First-principles data

Compound; Space group; System; Theory; Remark; Result
bare monoclinic HfO2(-111); -; "surface Hf atom (bonded to 6 O, and to F of the adsorbate; 1.3 Å below the adsorbate-free surface's top heavy atom) beside reacted CF2 (split into CF (on Hf and O) and F (on Hf)), coverage 0.76 per nm²"; r2SCAN ΔSCF on r2SCAN+rVV10 geometries; "its lab check passed, but had no case like this; other products may be lower; less sure for a transition metal in a compound"; "ΔBE(Hf 4f7/2) vs. the substrate peak -0.12 eV; initial-state contribution to the Hf 4f7/2 core-level shift relative to the substrate peak -0.36 eV; Hf 4f7/2 final-state shift vs. the substrate line 0.24 eV"
B₄C; Cm, no. 8; Te at the C position, on the 2a site with 6 B neighbours at a mean 1.74 Å; r2SCAN with HSE06 band edges; a further charge may be stable; "most positive stable charge 2 e; minimum stable charge state -2 e"
ZnO; -; complex of Ga at the Zn position and a Zn vacancy, net spin 1 μB at charge 0 and 0 μB at charge -1; HISS + one-dimensional multiphonon theory with HSE06 coupling; such values missed their lab check badly, and real capture can be far faster; electron capture cross section by direct multiphonon emission at 300 K for the defect in charge state 0 2.2e-19 cm²
GaN(10-10), clean surface; -; band of the Ga-Cl stretch of Cl bonded to Ga (one mode per cell) at the reacting site after the step MoO2Cl2 → MoO2Cl* + Cl*, 1.0 nm² cell; DFT-PBEsol; "not checked against measurements; the product may have lower forms; rough, from few k-points"; sum of the two in-plane components of the infrared intensity per cell 23 km/mol
aqueous cleavage of the Si-O bond of SiF3-OAl(OH)3⁻ (a cluster model of a silicate of Al) by water; -; 3 further explicit waters, in pure water, associative path; ωB97M-V/SMD//B3LYP-D4; "this method missed its lab check; the metal has fewer neighbors than in many solids, so may react far more easily than its film; the metal may hold too few waters; forms with a further bridge, which can be much lower, were left out"; "ΔG‡ component at 25 °C from the electronic energy in vacuum -40.6 kJ mol⁻¹; continuum solvation contribution to ΔG‡ at 25 °C 19.0 kJ mol⁻¹; ΔZPE term of the free-energy barrier ΔG‡ at 25 °C 12.7 kJ mol⁻¹; thermal enthalpy component of the free energy barrier at 25 °C -7.1 kJ mol⁻¹; ΔG‡ − ΔH‡ at 25 °C (entropic term, −TΔS‡) 64.1 kJ mol⁻¹"
MgZn₃Se₄; P-43m, no. 215; Sb at the Mg position, an ordered alloy; DD-RSH-CAM; -; "dNN(Sb–Se) at q = 0 2.72 Å; Δr(Sb) from the lattice site, q = 0 0.78 Å; dNN(Sb–Zn) at q = -1 2.65 Å; Δr(Sb) from the lattice site, q = -1 0.76 Å"
β-Si3N4; P63/m; Hf on Si's site next to interstitial O, net spin 1 μB at charge -1 and 0 μB at charge -2, in a metastable form at charge -2; DFT (r2SCAN); "one charge is never the lowest (negative U); such energies were too low in their lab check"; "vertical emission energy for radiative capture of an electron by the defect in charge state -1 1.81 eV; E_opt (vertical), electron photoionization to the conduction band from charge -2 4.21 eV; vertical emission energy for radiative capture of a hole by the defect in charge state -2 0.78 eV; vertical photoionization energy for hole emission from charge state -1 3.18 eV"
Hf-site co-substituted SrHfO₃ perovskite (1 In + 1 Nb, 8-f.u. cell); -; lowest arrangement found, stress-free, space group P-1, pseudocubic axes a ≤ b ≤ c, single domain at 0 K and fixed strain; DFT-PBEsol; the same calculation in r2SCAN+rVV10 missed its lab check; "lowest principal value of the static dielectric constant κ 28.3; middle principal value of the diagonalised static permittivity tensor 37.7; max. principal static k-value 39.5"
Lu₇Pd₂Te₂; Imm2, no. 44; r2SCAN structure, axes a < c < b; r2SCAN + Boltzmann transport with a constant mean free path; "this method missed its lab check; the bands' parts of the mean Hall coefficient nearly cancel, so unequal scattering could change even its sign; so anisotropic that a polycrystal's value can lie far from the mean"; "normal Hall coefficient at 295 K (low field along a, negative for n-type conduction) 10.1 ×10⁻¹⁰ m³/C; initial slope dρ_H/dB of the ordinary Hall resistivity for B ∥ b at 295 K (negative if electron-like) -6.90 ×10⁻¹⁰ m³/C; ordinary Hall resistivity per unit field ρH/B at 295 K for weak B along c (negative for electron-like conduction) -5.23 ×10⁻¹⁰ m³/C; 295 K ordinary Hall coeff. (low field, avg. over directions, − for electrons, + for holes) -0.664 ×10⁻¹⁰ m³/C"
bare Cu(100) substrate; -; ordered monolayer of the amine C6H7N (R-NH2 → RNH2*, R = phenyl), 3.94 molecules per nm², 2 per cell; optB88-vdW on rev-vdW-DF2 geometries; "this kind of calculation missed its lab check; such changes were mostly too negative; noisy by about 0.05 eV; not every molecule is bonded to the surface"; ΔWF upon coating -1.13 eV
BN; F-43m, no. 216; vacancy-mediated C diffusion on the N sublattice, path: the lowest for long-range travel, charge 0; DFT (r2SCAN); not checked against measurements; "activation barrier for hopping 7.31 eV; ΔVm (> 0 if the migration barrier rises under compression) 4.3 Å3; lowest slope of migration energy vs. tensile biaxial strain in the (001) plane among hop orientations -346 meV/%; maximum ∂Em/∂ε_biax over orientations, (001) plane, tensile strain positive 165 meV/%; smallest signed change in migration barrier per unit tensile strain over all orientations, uniaxial stress along [110] -235 meV/%; (∂Em/∂ε)_max over orientations, uniaxial stress along [110], tension positive 172 meV/%"
the L10 TiAl(101) / 7.2 F atoms per nm² / L10 TiAl(101) junction; -; listed from the bottom up, close-packed rows parallel, the two leads aligned; DFT-PBEsol; "the same calculation in r2SCAN missed its lab check; an idealized interface; the parted faces rebuild"; smallest work of separation among the possible fracture planes 1.57 J m⁻²
Si vacancy defect near the (001) Si/Si₂N₂O interface; -; 9.0 Å into the Si from interface 2, at a site bonded to 4 Si, Fermi level at the VBM of Si, against Si; hybrid DFT (HSE06); "one site in one model; not checked against measurements"; formation energy for a defect charge of +2 4.03 eV
glassy In₂O₃; -; "O atom (bonded to 3 In; 3.78 Å from the defect) at an O vacancy holding two H (charge +2; as one H on metal and a hydroxyl; the missing O was bonded to 4 In; nearest metals In at 2.0 Å, In at 2.3 Å, In at 2.4 Å, In at 2.9 Å and In at 4.0 Å)"; DFT (r2SCAN); "such values missed their lab check; a learned potential made the glass"; "¹⁷O quadrupolar coupling constant C_Q 4.06 MHz; electric field gradient asymmetry parameter 0.73"
HfZrO₄; Pc, no. 7; complex of La at the Zr position and an O vacancy, an ordered alloy, in its lowest form at each charge; DD-r2SCAN; not checked against measurements; "trap level Et − Ev (0/+) 4.28 eV; shift per unit pressure of the (+1/0) defect level measured from the valence band edge, ET − EV 3 meV/GPa; pressure coefficient of the (+1/0) transition level relative to the conduction band, as depth below the CBM 11 meV/GPa"
In-Ga-Zn oxide (amorphous, 2:1:2 metal atomic ratio); -; "O atom (bonded to 3 In; 2.97 Å from the defect) at an O vacancy holding one H (charge +1; as H on metal; the missing O was bonded to 3 In and 1 Zn; nearest metals In at 1.8 Å, Zn at 2.0 Å, In at 2.2 Å, Ga at 3.5 Å and Zn at 3.7 Å)"; LAK on r2SCAN geometries; "such values missed their lab check; a learned potential made the glass; includes a lasting rearrangement of the glass"; ¹⁷O quadrupolar coupling constant C_Q 3.69 MHz